First-principles data

* hexagonal MgZrSi (space group P-6m2): r²SCAN ρ 4.297 g cm⁻³, mean nearest-neighbour (NN) spacing 2.652 Å, a 4.268 Å, c lattice constant 3.519 Å, mean Mg-site bond distance (CN = 3) 2.464 Å